Ge3Si3N8 (space group Pm), neutral Si vacancy (site 1 of 3), 28-atom cell, from the pure elements
functional: PBE+D3(BJ)
remark: doubtful: it includes the strain energy of another functional's geometry
formation energy: 11.44 eV